First-principles data

Compound; Symmetry; Case; Functional; Result
Al2AsSb; R3m, rhombohedral; [11-20] axis strained uniaxially by -0.5%; PET-MAD-S 1.6 (machine-learned potential); "average lattice thermal conductivity at 300 K 37.81 W/(m K); lattice thermal conductivity perpendicular to the c axis at 300 K 40.39 W/(m K); c-axis phonon thermal conductivity κph at T = 300 K 32.65 W/(m K); average lattice thermal conductivity of the isotopically pure crystal at 300 K 38.47 W/(m K)"
BeSe; P4/nmm, tetragonal; -; rVV10; atomic volume 19 Å^3/atom
Ti2Pt3; C2/m, monoclinic; -; DFT (PBEsol); atomic volume 15 Å^3/atom
Pt2AsP3; P21; -; HSE06 hybrid DFT; ΔEf -0.8 eV atom⁻¹